Relaxed structures from a DFT study of these cases:
- tetrakis(dimethylamido)hafnium adsorbed on a full inhibitor layer of (dimethylamino)trimethylsilane (bound by SiMe3(NMe2) + H* → SiC3H9* + C2H7N; 3.1 per nm²) on hydroxylated monoclinic HfO2(-111), with 2.3 terminal OH and 2.3 bridging OH per nm²
- the reaction O-[C3H9Si]* + Hf(NMe2)4 → O-Hf(NMe2)3* + [C3H9Si]NMe2 (Hf(NMe2)4 = tetrakis(dimethylamido)hafnium) at a full inhibitor layer of (dimethylamino)trimethylsilane (bound by SiMe3(NMe2) + H* → SiC3H9* + C2H7N; 3.1 per nm²) on hydroxylated monoclinic HfO2(-111), with 2.3 terminal OH and 2.3 bridging OH per nm²
- the reaction O-H* + Hf(NMe2)4 → O-Hf(NMe2)3* + HNMe2 (Hf(NMe2)4 = tetrakis(dimethylamido)hafnium) at a full inhibitor layer of (dimethylamino)trimethylsilane (bound by SiMe3(NMe2) + H* → SiC3H9* + C2H7N; 3.1 per nm²) on hydroxylated monoclinic HfO2(-111), with 2.3 terminal OH and 2.3 bridging OH per nm²
- the reaction Hf(NMe2)4 → Hf(NMe2)3* + NMe2* (Hf(NMe2)4 = tetrakis(dimethylamido)hafnium) at a full inhibitor layer of (dimethylamino)trimethylsilane (bound by SiMe3(NMe2) + H* → SiC3H9* + C2H7N; 3.1 per nm²) on hydroxylated monoclinic HfO2(-111), with 2.3 terminal OH and 2.3 bridging OH per nm²
- tetrakis(dimethylamido)hafnium adsorbed on a full inhibitor layer of (dimethylamino)trimethylsilane (bound by SiMe3(NMe2) + H* → SiC3H9* + C2H7N; 3.1 per nm²), less one molecule per cell, on hydroxylated monoclinic HfO2(-111), with 2.3 terminal OH and 2.3 bridging OH per nm²
- the reaction O-H* + Hf(NMe2)4 → O-Hf(NMe2)3* + HNMe2 (Hf(NMe2)4 = tetrakis(dimethylamido)hafnium) at a full inhibitor layer of (dimethylamino)trimethylsilane (bound by SiMe3(NMe2) + H* → SiC3H9* + C2H7N; 3.1 per nm²), less one molecule per cell, on hydroxylated monoclinic HfO2(-111), with 2.3 terminal OH and 2.3 bridging OH per nm²
- the reaction O-[C3H9Si]* + Hf(NMe2)4 → O-Hf(NMe2)3* + [C3H9Si]NMe2 (Hf(NMe2)4 = tetrakis(dimethylamido)hafnium) at a full inhibitor layer of (dimethylamino)trimethylsilane (bound by SiMe3(NMe2) + H* → SiC3H9* + C2H7N; 3.1 per nm²), less one molecule per cell, on hydroxylated monoclinic HfO2(-111), with 2.3 terminal OH and 2.3 bridging OH per nm²
- the reaction Hf(NMe2)4 → Hf(NMe2)3* + NMe2* (Hf(NMe2)4 = tetrakis(dimethylamido)hafnium) at a full inhibitor layer of (dimethylamino)trimethylsilane (bound by SiMe3(NMe2) + H* → SiC3H9* + C2H7N; 3.1 per nm²), less one molecule per cell, on hydroxylated monoclinic HfO2(-111), with 2.3 terminal OH and 2.3 bridging OH per nm²

They can include metastable forms and reference structures, such as a clean host or a free molecule. Learned potentials proposed many of the starting structures, and made any amorphous part.

A slab (C12H45Hf37N3O78Si2), relaxed in r2SCAN+rVV10 with the first 45 atoms held:
177
Lattice="11.8704 0 0 -4.9449 11.0328 0 0 0 32.5" pbc="T T F"
H 5.751 0.775 6.004
H 0.148 4.439 6
H 6.411 8.122 6.001
O 6.536 0.742 6.556
O 0.933 4.409 6.553
O 7.196 8.091 6.554
H 7.313 2.317 6.789
H 1.708 5.995 6.787
H -3.897 9.674 6.787
O 7.827 3.063 7.194
O 2.221 6.74 7.193
O -3.384 10.418 7.194
O 10.59 0.437 7.717
O 4.985 4.115 7.717
O -0.62 7.793 7.717
O 4.18 0.523 7.891
O -1.425 4.201 7.891
O 4.84 7.878 7.891
O 1.743 1.992 8.309
Hf 9.5 2.307 8.263
O 8.008 5.67 8.308
Hf 3.895 5.984 8.263
O 2.403 9.348 8.307
Hf -1.71 9.662 8.263
Hf 6.26 0.164 8.485
O 8.253 0.694 8.528
Hf 3.756 2.563 8.468
Hf 0.655 3.841 8.484
O 2.648 4.372 8.528
Hf -1.849 6.241 8.467
Hf 6.92 7.519 8.484
O -2.957 8.05 8.527
Hf 4.416 9.918 8.467
Hf 0.508 0.409 8.787
Hf 6.774 4.087 8.787
Hf 1.168 7.764 8.787
O 5.817 2.115 9.188
O 0.213 5.793 9.187
O 6.478 9.47 9.187
O -0.555 2.245 9.378
O 5.71 5.923 9.378
O 0.105 9.6 9.378
O 8.502 3.201 9.729
O 2.897 6.879 9.728
O -2.708 10.556 9.728
O 3.702 2.785 10.441
O -1.905 6.448 10.431
O 4.361 10.119 10.431
O 6.616 0.153 10.79
O 1.022 3.827 10.798
O 7.268 7.501 10.79
O 0.208 0.302 10.938
O 0.866 7.648 10.941
O 6.471 3.985 10.95
Hf 5.476 1.992 11.322
Hf -0.107 5.65 11.288
Hf 6.156 9.328 11.289
Hf -0.262 2.288 11.533
Hf 0.393 9.635 11.528
O 4.217 0.406 11.589
O -1.385 4.094 11.594
Hf 5.992 5.962 11.602
O 4.884 7.768 11.626
O 9.628 1.689 11.676
Hf 8.506 3.502 11.742
O 4.025 5.351 11.698
O -1.583 9.03 11.673
Hf -2.698 10.836 11.745
Hf 2.917 7.158 11.751
Hf 8.364 0.131 11.968
Hf 2.791 3.775 12.028
Hf -2.857 7.478 11.981
O 1.785 1.787 12.348
O 2.442 9.138 12.336
O 8.033 5.484 12.354
O 7.237 1.962 12.513
O 1.639 5.623 12.516
O -3.985 9.3 12.509
O -1.072 6.666 12.831
O 5.225 10.362 12.835
O 4.541 2.953 12.897
O 0.401 9.937 13.548
O -0.243 2.586 13.554
O 5.966 6.219 13.642
O 8.81 3.536 13.905
O -2.414 10.844 13.898
O 8.025 0.006 14.05
O 3.219 7.194 13.967
O -3.189 7.351 14.091
O 2.442 3.651 14.158
Hf 1.49 1.667 14.458
Hf 7.711 5.367 14.482
Hf 2.135 9.045 14.451
O -0.006 5.061 14.727
O 5.623 1.369 14.842
Hf 7.609 1.928 14.79
Hf 1.948 5.621 14.776
Hf -1.123 6.887 14.782
O 6.272 8.769 14.84
Hf -3.6 9.283 14.844
Hf 5.173 10.603 14.781
O 0.881 7.47 14.926
O 0.267 0.104 15.016
Hf 4.505 3.148 14.979
Hf -1.271 3.492 15.005
O 6.537 3.757 15.019
Hf -0.599 10.794 15.034
Hf 4.972 7.244 15.201
O 9.706 1.587 15.311
O -1.51 8.897 15.336
O 3.229 1.551 15.54
O 4.086 5.236 15.476
O 3.913 9.107 15.482
O -2.341 5.347 15.55
O 0.387 2.644 16.099
O 6.78 6.404 16.103
O 1.116 10.036 16.08
H 7.3 7.116 16.521
H 1.633 10.772 16.473
H 0.17 1.951 16.731
O 7.53 1.335 16.758
O 1.788 5.367 16.765
O -3.751 8.888 16.834
H 2.268 7.815 17.237
N 4.569 3.293 17.326
H 6.033 4.844 17.359
H 4.725 10.282 17.386
H 10.885 0.532 17.486
N 4.296 7.168 17.503
H 8.814 3.901 17.628
Hf 3.477 5.161 17.593
H 6.658 3.255 17.683
H -0.514 9.169 17.732
H -1.458 10.669 17.681
H 10.399 3.141 17.843
C 9.97 0.146 17.94
H 3.216 1.795 17.906
C 5.797 3.898 17.863
H -2.088 6.481 17.904
C 3.116 7.978 17.902
H 3.339 9.045 17.889
H 4.924 1.315 17.988
Si 8.573 1.41 18.018
C 4.218 2.14 18.151
C 9.354 3.123 18.177
H 5.838 8.465 18.182
C -1.318 9.721 18.216
Si -2.948 8.802 18.26
H 6.166 6.752 18.422
C 5.38 7.505 18.438
C -2.62 7.011 18.7
H 8.331 6.45 18.889
H 2.8 7.706 18.918
H 5.29 10.825 18.939
H 5.722 4.059 18.95
H 0.98 4.789 19.13
H 4.247 2.397 19.219
H 9.378 3.453 19.22
H -0.991 9.996 19.224
H -4.095 10.674 19.414
H 7.107 0.048 19.472
H 4.995 7.577 19.463
C 7.602 1.019 19.569
N 3.023 5.01 19.601
H -2.007 6.95 19.604
C -3.913 9.62 19.643
H 6.825 1.761 19.766
H 6.996 9.156 19.862
C 1.636 4.818 20.002
H 8.253 0.975 20.446
H 4.911 5.268 20.505
H 1.504 3.879 20.562
H -3.315 9.587 20.558
H 1.293 5.634 20.657
C 3.869 5.074 20.772
H 3.842 4.139 21.353
H 3.551 5.88 21.453
